1. a free-standing (011) film of 6 cation layers cut from polar orthorhombic (Pca21) Hf0.5Zr0.5O2, polar axis c, Hf and Zr in alternate planes, with 3 H2O taken up on each face and 1 × (H⁺ taken off on the positive face and H⁺ added on the negative face) per 37 Å² cell: one-shot HSE06 on r2SCAN+rVV10 orbitals and geometries (remark: not checked against measurements; some molecules are loosely bound and turn easily; sensitive to the arrangement of H) IE shift vs. bare film (from bulk E$_{v}$, avg. of both faces) -0.30 eV
2. substrate-free HfO$_{2}$ film 6 cation layers thick, cut parallel to the (010) plane of the monoclinic P21/c crystal, with 2 adsorbed HF per face in a 26 Å² surface unit cell: one-shot HSE06 on r2SCAN+rVV10 orbitals and geometries (remark: not checked against measurements; sensitive to the arrangement of H) IE shift vs. bare film (from bulk E$_{v}$, avg. of both faces) -0.71 eV
3. a free-standing (110) film of 8 cation layers cut from monoclinic (P21/c) ZrO2, with 1 H2O taken up on each face per 39 Å² cell: one-shot HSE06 on r2SCAN+rVV10 orbitals and geometries (remark: not checked against measurements; sensitive to the arrangement of H) IE shift vs. bare film (from bulk E$_{v}$, avg. of both faces) 0.79 eV